First-principles data

Compound	Space group	Functional	Remark	Enthalpy of formation [eV per atom]
ZrNiAl	P63/mmc	DFT (r2SCAN)	-	-0.58
BeMgGe2As4	I-42m	PBEsol+D3(BJ)	doubtful: it includes the strain energy of another functional's geometry	-0.10